First-principles data

HSE06 run on •C≡Si3 defect near the interface of SiO2 on polar-face 4H-SiC in model 2, depth 1.0 Å in the 4H-SiC, SiO2 on C-face (000-1), interface 2 (remark: one site in one model) finished: net spin moment (charge state -1) = 0.00 μB, length of the C atom's shortest bond, to Si (charge state -1) = 1.793 Å, intrinsic atomic orbital (IAO) charge of the C atom (charge state -1) = -1.20 e
HSE06 run on dangling bond on twofold Si-coordinated N with H added near the Si2N2O/Si(001) interface, a-Si2N2O side of interface 2, d = 4.7 Å (remark: one site in one model) finished: net spin moment (charge state 0) = 0.00 μB
HSE06 run on interstitial H in the GeO2/Ge(001) interface region, 0.8 Å from interface 1 in a-GeO2, bonded to 1 O for q = +1 and to 1 O for q = -1 (remark: one site in one model; the H stays a proton, with its electrons on the stack's own atoms) finished: net spin moment (charge state 0) = 1 μB, length of the H atom's shortest bond, to O (charge state 0) = 0.968 Å, intrinsic atomic orbital (IAO) charge of the H atom (charge state 0) = 0.38 e, largest Hirshfeld spin of one atom, on Ge (charge state 0) = 0.42 μB
r2SCAN+rVV10 run on free-standing graphene with a six-atom hole (one ring) whose 6 rim atoms each carry one H, in a periodic sheet of 72 atoms finished: net spin moment = 0.00 μB, radius of the widest straight channel through the sheet (to the nuclei) = 1.81 Å, out-of-plane buckling = 0.01 Å, largest displacement of an atom as the defect relaxes = 0.12 Å
HSE06 run on oxygen interstitial close to the SiO2/Si3N4 interface, 2.4 Å from interface 1 in a-Si3N4, bonded to 2 Si for q = 0 and to 2 Si for q = -2 (remark: one site in one model) finished: net spin moment (charge state -2) = 0.00 μB, length of the O atom's shortest bond, to Si (charge state -2) = 1.609 Å, intrinsic atomic orbital (IAO) charge of the O atom (charge state -2) = -0.93 e
HSE06 run on Ti adatom on free-standing monolayer black phosphorus (remark: the same atoms are lower as another defect; such sites, shapes and spins missed their lab check) finished: net spin moment (charge +1) = 3 μB, distance from the Ti atom to its nearest neighbour, P (charge +1) = 2.49 Å, height of the Ti atom above the sheet's outer atomic plane (charge +1) = 1.54 Å, Bader charge of the Ti atom (charge +1) = 1.11 e, net spin moment (charge 0) = 2 μB, distance from the Ti atom to its nearest neighbour, P (charge 0) = 2.42 Å
HSE06-D3(BJ) on r2SCAN+rVV10 geometries run on one S atom on free-standing monolayer h-BN with a single N vacancy, the relaxed defect's two sides differ, and one is called the upper, where it lands from above finished: net spin moment = 1 μB, theoretical gap between the filled and empty levels at Γ (in a periodic sheet of 71 atoms) = 1.38 eV
HSE06 run on interstitial-type O defect near the boundary of non-crystalline Al2O3 on non-crystalline InGaZn4O7, z = 5.4 Å into a-Al2O3 (z = 0 at interface 2), nearest bonded atoms 1 O at q = +2 and 4 Al at q = -2 (remark: one site in one model; its depth differs with its charge) finished: net spin moment (charge state -2) = 0.00 μB, length of the O atom's shortest bond, to Al (charge state -2) = 1.795 Å, intrinsic atomic orbital (IAO) charge of the O atom (charge state -2) = -0.87 e
HSE06 run on an O vacancy near the interface of SiO2 on Si(110), 2.6 Å into the amorphous SiO2 from interface 2, at a site bonded to 2 Si (remark: one site in one model) finished: net spin moment (charge state 0) = 0.00 μB, shortest distance across the vacancy, Si-Si (charge state 0) = 2.31 Å
HSE06 run on an O vacancy near the interface of amorphous HfO2 on amorphous In3GaZn2O8, 3.9 Å into the amorphous In3GaZn2O8 from interface 2, at a site bonded to 4 In (remark: one site in one model) finished: net spin moment (charge state +1) = 1 μB, shortest distance across the vacancy, In-In (charge state +1) = 3.31 Å, largest Hirshfeld spin of one atom, on In (charge state +1) = 0.23 μB
HSE06 run on O vacancy decorated with 2 H atoms near the amorphous HfO2/amorphous InGaZn4O7 interface, a-InGaZn4O7 side of interface 2, d = 0.9 Å (remark: one site in one model; the passivant doesn't stay bonded at the defect; the defect moves or rebonds away from this site; its depth differs with its charge) finished: net spin moment (charge state +3) = 1 μB, largest Hirshfeld spin of one atom, on In (charge state +3) = 0.31 μB
r2SCAN+rVV10 run on one N2 molecule on free-standing pristine monolayer 1H-MoS2, at the physisorption minimum finished: net spin moment = 0.00 μB
HSE06 run on interstitial hydrogen close to the interface between pseudomorphic Al0.25Ga0.75N and GaN(0001), 0.1 Å into the Al0.25Ga0.75N from interface 2, the N face, (000-1), of GaN against Al0.25Ga0.75N, bonded to 1 Ga + 1 N at charge +1, bonded to 1 Al + 2 Ga at charge -1 (remark: one site in one model) finished: net spin moment (charge state 0) = 1 μB, intrinsic atomic orbital (IAO) charge of the H atom (charge state 0) = 0.05 e, largest Hirshfeld spin of one atom, on H (charge state 0) = 0.35 μB
HSE06 run on V_O plus 2 N replacing 2 neighboring O, near the a-Al2O3/a-InGaZnO4 heterointerface, a-InGaZnO4 side of interface 1, d = 2.4 Å (remark: one site in one model; the defect moves or rebonds away from this site) finished: net spin moment (charge state +3) = 1 μB, largest Hirshfeld spin of one atom, on N (charge state +3) = 0.42 μB
HSE06 run on oxygen vacancy with incorporated nitrogen near the interface between amorphous Al2O3 and the amorphous InGa3Zn2O8 beneath it, a-Al2O3 side of interface 1, d = 1.2 Å (remark: one site in one model) finished: net spin moment (charge state 0) = 1 μB, length of the N atom's shortest bond, to Al (charge state 0) = 1.891 Å, intrinsic atomic orbital (IAO) charge of the N atom (charge state 0) = -0.70 e, largest Hirshfeld spin of one atom, on N (charge state 0) = 0.78 μB
HSE06 run on Pt_Se point defect in suspended monolayer 1T-PtSe2 (remark: such sites, shapes and spins missed their lab check) finished: net spin moment (charge 0) = 0.0 μB, net spin moment (charge -1) = 1 μB
HSE06 run on O-vacancy defect near the interface between SiO2 and GaN(1-100), 2.2 Å deep in the a-SiO2 layer measured from interface 2, bonded to 2 Si (remark: one site in one model) finished: net spin moment (charge state 0) = 0.00 μB, shortest distance across the vacancy, Si-Si (charge state 0) = 2.37 Å
HSE06 run on near-interface Si2O≡Si• center with added Cl in HfO2/Si(001), 0.5 Å deep in Si, interface 1, top HfO2/Si(001) interface (remark: one site in one model; the passivant also bonds to other atoms) finished: net spin moment (charge state 0) = 0.00 μB, length of the Cl atom's shortest bond, to Si (charge state 0) = 2.079 Å, intrinsic atomic orbital (IAO) charge of the Cl atom (charge state 0) = -0.26 e
HSE06 run on an N dangling bond (backed by two Si) near the interface of Si3N4 on Si(111), 3.1 Å into the amorphous Si3N4 from interface 2 (remark: one site in one model) finished: net spin moment (charge state -1) = 0.00 μB, length of the N atom's shortest bond, to Si (charge state -1) = 1.75 Å, intrinsic atomic orbital (IAO) charge of the N atom (charge state -1) = -1.11 e
HSE06 run on a-HfO2/a-InGa3Zn2O8 interface with a nearby oxygen vacancy, 4.2 Å deep in the a-HfO2 layer measured from interface 2, bonded to 3 Hf (remark: one site in one model) finished: net spin moment (charge state +2) = 0.00 μB, shortest distance across the vacancy, Hf-Hf (charge state +2) = 3.49 Å
HSE06 run on single oxygen vacancy near the interface between (100)-oriented orthorhombic Hf0.5Zr0.5O2 and the amorphous SiO2 beneath it, d = 1.8 Å from interface 1 into the orthorhombic Hf0.5Zr0.5O2 layer, nearest neighbours 2 Hf, 1 Zr (remark: one site in one model; the defect moves or rebonds away from this site) finished: net spin moment (charge state +2) = 0.00 μB, shortest distance across the vacancy, Zr-Hf (charge state +2) = 3.39 Å
HSE06 run on interstitial-type H defect near the boundary of non-crystalline ZrO2 on non-crystalline Al2O3, z = 1.7 Å into a-Al2O3 (z = 0 at interface 1), nearest bonded atoms 1 O at q = +1 and 1 Al at q = -1 (remark: one site in one model) finished: net spin moment (charge state -1) = 0.00 μB, length of the H atom's shortest bond, to Al (charge state -1) = 1.611 Å, intrinsic atomic orbital (IAO) charge of the H atom (charge state -1) = -0.23 e
HSE06 run on iron substituting for tungsten next to one hydrogen adatom in free-standing monolayer 2H-WSe2 (remark: the same atoms are lower as another defect; may be a broken-symmetry spin state; such sites, shapes and spins missed their lab check) finished: net spin moment (charge +1) = 0.0 μB
r2SCAN+rVV10 run on one H atom on free-standing monolayer h-BN with a divacancy, at the transition state for passing through finished: net spin moment = 1 μB